Calculated properties

r2SCAN meta-GGA run on Mg₃Pt₂Al [Fd3̄m] finished: ω_max = 350 1/cm, ⟨ω_ph⟩ = 194 1/cm, θ_D (from mean phonon frequency) = 372 K, largest phonon DOS gap = 18 1/cm, E_ZPE = 36.1 meV atom⁻¹, specific heat at constant volume at 298 K = 0.280 J/(g K)
r²SCAN+rVV10 and r²SCAN run on Na₃InCl₆ [P3̄1c] finished: wavenumber ν̃ of the most intense IR line = 257 1/cm, maximum IR mode intensity = 248 km/mol, total IR intensity = 1308 km/mol, highest polar longitudinal optical phonon frequency = 294 1/cm
HSE06 + spin-orbit coupling run on Li2ZnSn [Fm-3m], holes finished: Seebeck coefficient S at T = 600 K and doping concentration 1e+18 cm⁻³ = 3 μV/K, Seebeck coefficient S at T = 600 K and doping concentration 1e+19 cm⁻³ = 3 μV/K, Seebeck coefficient S at T = 600 K and doping concentration 1e+20 cm⁻³ = 3 μV/K, Seebeck coefficient S at T = 600 K and doping concentration 1e+21 cm⁻³ = 3 μV/K
r2SCAN meta-GGA run on GdAlO₃ perovskite [Pnma], 600 K finished: κ_L along a = 4.6 W/m-K, lattice thermal conductivity along [010] = 5.1 W/m-K, LTC along the c-axis = 5.5 W/m-K
HSE06 + spin-orbit coupling run on PNF2 [Cmc21], holes finished: maximum PF/τ at room temperature = 41 ×10¹⁰ W/(m K² s), maximum PF/τ at 600 K = 62 ×10¹⁰ W/(m K² s), maximum PF/τ at 900 K = 72 ×10¹⁰ W/(m K² s)
r²SCAN + spin-orbit coupling run on Bi₂O₂Se [I4/mmm] (remark: The undoped crystal's own electrons and holes change the coefficient by 10 μV/K or more up to 10¹⁸ per cm³ at 600 K and up to 10¹⁹ at 900 K, and the second set's often at heavier doping and lower temperature too. Those values, of which some even have their sign reversed, hang on the gap, and on giving electrons and holes the same relaxation time. r2SCAN usually makes a gap too narrow. HSE06 gives these bands a gap of 0.82 eV) finished: σ/τ at zero doping and T = 600 K = 0.038 ×10¹⁸ per Ω m s, σ/τ at zero doping and T = 900 K = 0.43 ×10¹⁸ per Ω m s
HSE06 + spin-orbit coupling run on BiInO₃ [Pnma], positive charge carriers (holes) finished: maximum PF/τ at room temperature = 11 ×10¹⁰ W/(m K² s), maximum PF/τ at 600 K = 25 ×10¹⁰ W/(m K² s), maximum PF/τ at 900 K = 31 ×10¹⁰ W/(m K² s)
r²SCAN+U+rVV10 run on MoC₄O₄F₆ [P1̄] finished: total magnetic moment per atom = 0.00 μ_B/atom
r2SCAN meta-GGA run on ordered CoGa₀.₂Al₀.₈ [P4/mmm] finished: √⟨u²⟩ per Cartesian component for Co at 298 K = 0.059 Å, √⟨u²⟩ per Cartesian component for Ga at 298 K = 0.061 Å, √⟨u²⟩ per Cartesian component for Al at 298 K = 0.062 Å
r²SCAN+U and HSE06 run on Ca₂CrZrO₆ [P2₁/c] finished: wavenumber ν̃ of the most intense IR line = 235 1/cm, maximum IR mode intensity = 2192 km/mol, total IR intensity = 15089 km/mol, highest polar longitudinal optical phonon frequency = 784 1/cm
r²SCAN+rVV10 run on CsSnSe₂S [P1̄] finished: vibrational free energy F_vib at T = 50 K = 23 meV atom⁻¹, vibrational free energy F_vib at T = 100 K = 16 meV atom⁻¹, vibrational free energy F_vib at T = 200 K = -12 meV atom⁻¹, vibrational free energy F_vib at T = 298 K = -51 meV atom⁻¹, vibrational free energy F_vib at T = 600 K = -213 meV atom⁻¹, vibrational free energy F_vib at T = 1000 K = -489 meV atom⁻¹
r²SCAN + spin-orbit coupling run on ZrAl₈C₇ [R3̄m] (remark: The undoped crystal's own electrons and holes change the coefficient by 10 μV/K or more up to 10²⁰ per cm³ at 300 K, up to 10²¹ at 600 K and up to 10²¹ at 900 K, and the second set's often at heavier doping and lower temperature too. Those values, of which some even have their sign reversed, hang on the overlap, and on giving electrons and holes the same relaxation time. r2SCAN can close a real gap. HSE06 gives these bands a gap of 0.30 eV) finished: σ_a/τ (undoped, 300 K) = 10 ×10¹⁸ per Ω m s, σ_a/τ (undoped, 600 K) = 20 ×10¹⁸ per Ω m s, σ_a/τ (undoped, 900 K) = 30 ×10¹⁸ per Ω m s
PBEsol+U run on Cu2V2O7 [Fdd2] finished: stiffness matrix element C44 = 35.9 GPa, stiffness matrix element C55 = 34.7 GPa, stiffness matrix element C66 = 41.4 GPa
r2SCAN meta-GGA run on Sr₂SnS₃F₂ [Pnma] finished: rms displacement of S along the a axis at 298 K = 0.104 Å, rms displacement u_rms of S along [010] at T = 298 K = 0.109 Å, S c-axis RMS displacement at 298 K = 0.107 Å, rms displacement of F along the a axis at 298 K = 0.105 Å, rms displacement u_rms of F along [010] at T = 298 K = 0.104 Å, F c-axis RMS displacement at 298 K = 0.104 Å
r²SCAN+U and HSE06 run on Sr₂HoMoO₆ [P2₁/c] finished: ε_∞ = 4.51, lattice contribution to the permittivity ε_latt = 23.1, refraction index = 2.12, birefringence magnitude = 0.044, below-gap reflectance = 0.129, electronic polarizability volume = 17.8 Å³ per formula unit
r²SCAN + spin-orbit coupling run on AgZnRhF₆ [P3̄1c], n-type conduction (remark: The electrons are so heavy that they may hop rather than move in bands, which the calculation assumes) finished: Seebeck coefficient S at room temperature and doping concentration 1e+18 cm⁻³ = -781 μV/K, Seebeck coefficient S at room temperature and doping concentration 1e+19 cm⁻³ = -582 μV/K, Seebeck coefficient S at room temperature and doping concentration 1e+20 cm⁻³ = -384 μV/K, Seebeck coefficient S at room temperature and doping concentration 1e+21 cm⁻³ = -189 μV/K
HSE06 hybrid DFT run on YAgSeS [P2₁] finished: ε_∞ = 6.90, refraction index = 2.63, birefringence magnitude = 0.124, below-gap reflectance = 0.201, electronic polarizability volume = 14.7 Å³ per formula unit
r²SCAN+U run on LiInMo3O8 [P3m1], at 300 K finished: third-order force as a percentage of the second-order force for classical thermal displacements = 12, 100 × τ_4ph⁻¹/τ_total⁻¹ for heat-carrying modes = 2, percentage contribution of tunneling to thermal conductivity = 2
r²SCAN+rVV10 run on SnP2S6 [R3], at 600 K finished: cutoff frequency for 50% of the phonon heat transport in 100 nm grains = 51 1/cm, cutoff frequency for 90% of the phonon heat transport in 100 nm grains = 88 1/cm
r2SCAN meta-GGA run on MgCrO4 [C2/m] finished: formation energy relative to the convex hull = 14 meV atom⁻¹, cohesive energy of the solid = 5.02 eV atom⁻¹, D_calc = 3.15 g/cm³
r2SCAN meta-GGA run on La₂OSe₂ [P2₁/c] finished: √⟨u²⟩ per Cartesian component for La at 298 K = 0.085 Å, √⟨u²⟩ per Cartesian component for O at 298 K = 0.094 Å, √⟨u²⟩ per Cartesian component for Se at 298 K = 0.097 Å
r2SCAN meta-GGA run on Zn₂GeSiN₄ [I4̄2m] finished: average LO phonon energy = 92 meV
r²SCAN+rVV10 run on K₂SrCeSe₄ [P2/m], 600 K finished: median v_g (heat carriers, highest-κ direction) = 1.4 km s⁻¹, median lifetime of the phonons responsible for heat conduction along the easiest heat-flow direction = 5.0 ps
r²SCAN + spin-orbit coupling run on Ba₅Bi₂OSe [P4/mmm], positive charge carriers (holes) (remark: The undoped crystal's own electrons and holes change the coefficient by 10 μV/K or more up to 10¹⁸ per cm³ at 600 K and up to 10¹⁹ at 900 K, and the second set's often at heavier doping and lower temperature too. Those values hang on the gap, and on giving electrons and holes the same relaxation time. r2SCAN usually makes a gap too narrow. HSE06 gives these bands a gap of 0.44 eV) finished: Seebeck coefficient S at T = 600 K and doping concentration 1e+18 cm⁻³ = 237 μV/K, Seebeck coefficient S at T = 600 K and doping concentration 1e+19 cm⁻³ = 218 μV/K, Seebeck coefficient S at T = 600 K and doping concentration 1e+20 cm⁻³ = 65 μV/K